At the PBEsol level, the (100) surface of Ti5IrGa2 [I4/mmm] (4.5 Å film) shows a work function of 4.64 eV. According to r²SCAN, the (001) surface of Nb$_4$TaSe$_2$S$_2$ [C2/m, No. 12] (d$_{slab}$ = 6.9 Å) has a work function of 3.55 eV. At the HSE06 level, the (110) surface of ordered InAs$_{0.4}$Sb$_{0.6}$ [C2/m, No. 12] (d$_{slab}$ = 7.8 Å) (remark: doubtful) shows a work function of 4.37 eV. At the vdW-DF-cx level, the (100) surface of Ir$_2$Hf$_2$Ca [I4/mmm, No. 139] (d$_{slab}$ = 4.4 Å) shows a work function of 2.74 eV.